DFT results

6-atom In cluster on hydroxylated monoclinic HfO2(-111), with 2.3 terminal OH and 2.3 bridging OH per nm², energetically preferred 3D or upright adsorption geometry
functional: r2SCAN+rVV10
closest In···In contact within the cluster: 2.80 angstrom
shortest interatomic distance to O in the surface: 2.34 angstrom
cluster charge by Bader (QTAIM) partitioning: 0.65 e
Σm_Hirshfeld over the cluster atoms (spin only): 0.0 μB
metal–support adhesion energy of the whole cluster, with the free cluster held in its adsorbed shape (positive if bound): 3.63 eV

a 6-atom In cluster on bare rutile TiO2(110), lowest flat-lying form
functional: r2SCAN+rVV10
remark: depends on the slab's thickness; the flat form isn't level
closest In···In contact within the cluster: 3.06 angstrom
shortest interatomic distance to O in the surface: 2.24 angstrom
cluster charge by Bader (QTAIM) partitioning: 2.82 e
Σm_Hirshfeld over the cluster atoms (spin only): 0.3 μB
metal–support adhesion energy of the whole cluster, with the free cluster held in its adsorbed shape (positive if bound): 6.74 eV